Calculated properties

Formula  Space group  Case  Theory  Remark  Atomic volume [A^3/atom]
Y₂RuNiZn intermetallic  Imm2, orthorhombic  -2% biaxial strain in the (001) plane  r²SCAN+rVV10  -  18
TaNbNi intermetallic  P4/nmm, tetragonal  -  MACE-MPA-0 (machine-learned potential)  -  16
LaAgN  P4/nmm  -  HISS  -  19
PdAuNiSn₂ intermetallic  P3m1, trigonal  -  rMS-RPBEl  -  18
Na₂KSbS₂Se₂  Fmm2, orthorhombic  -  PBEsol  -  26
LiTiRhPb  F-43m  -  PET-OMAD-S+D3(BJ) (machine-learned potential)  -  15
VTa3Nb2C6  P3m1  -  r2SCAN  -  11
Ni₈Sn intermetallic  I4/mmm, tetragonal  -  HSE03  doubtful: it relaxed to a cell whose proportions differ from the given one's by over 8%  12
Ni₂Ga₂Sn intermetallic  P3̄m1, trigonal  -  PBEsol  -  15
ordered TiPtGe₀.₅Si₀.₅  R3m, rhombohedral  -  r2SCAN  -  17
BiLaLi₂Se₂S₂  P2/m, monoclinic  -  r2SCAN  -  24
ordered Sn₀.₂₅Si₀.₂₅Ge₀.₅  Pmm2, orthorhombic  -  r2SCAN  -  25
ordered Cd₀.₄Zn₀.₆Te  I4̄m2, tetragonal  -  LDA  -  30
Pd₄AuSn intermetallic  C2/m, monoclinic  -  HSEsol  -  16
Hg₄Mg₂Se₅S  Cm, monoclinic  -  PBEsol  doubtful: it relaxed to a cell whose proportions differ from the given one's by over 8%  27
VPtAl intermetallic  F4̄3m, cubic  -  HISS  -  16
TaBrCl  P3m1  -  HSE06+D3(BJ)  doubtful: the cells may be in different spin or electronic states, so their differences needn't come from the stated change  20
Ca₂Pd₃Ga intermetallic  R3̄m, rhombohedral  -  WC  -  18
TiNbCuAl₃ intermetallic  R3m, rhombohedral  -  PBEsol  -  15
YTeBr  Pmmn  -1% biaxial strain in the (001) plane  PET-MAD-S 1.6+D3(BJ) (machine-learned potential)  -  34
ordered In₂S₂Te₀.₅Se₀.₅  Imm2, orthorhombic  -  MACE-MPA-0+D3(BJ) (machine-learned potential)  -  31
Mg₃Pd₂In intermetallic  P4/mmm, tetragonal  -  r2SCAN  -  18
ZnCu₂GeSeS₃  Cm, monoclinic  -  r²SCAN+rVV10  -  19
AgAuS2  C2/m  -  r²SCAN+D3(BJ)  -  20
Ba2CuSi  R3m  -  PBEsol  -  34
Y2SbO2  I4/mmm  -  PBEsol  -  19
Mg₂SrSb₂O₈  R3̄, rhombohedral  -  MACE-MPA-0 (machine-learned potential)  -  14
Au₃PtGa₄ intermetallic  P4/mmm, tetragonal  -  HSE06  -  17
Hf₂V₃Cr intermetallic  R3̄m, rhombohedral  -  HSE06  -  16
Hf₂CuSn intermetallic  P4/mmm, tetragonal  -  r2SCAN  -  19
A15 AlMo₃  Pm3̄n, cubic  -  PBEsol  -  15
Zn₂CdS₂Se  C222, orthorhombic  +0.5% biaxial strain in the (001) plane  HISS  -  20